Calculated properties

crystal; symmetry; case; method; work function Φ [eV]
Nb7Mo2; Immm; (010) surface; r2SCAN; 3.7
Pr2Rh2Cu; Cmce; (011) surface; PBEsol; 3.1
TaMo3; Immm; (112) surface; r2SCAN; 4.6
Nb5InC2; Immm; (001) surface; r2SCAN; 4.2
Y2CoIn8; P4/mmm; (111) surface; r2SCAN; 3.8
Hf6ON2; P-31m; (10-11) surface; r2SCAN; 3.1
FeCo5; Cmmm; (131) surface; r2SCAN; 5.1
Ni3Sn2; Pnma; (102) surface, spin polarization neglected; r2SCAN; 4.6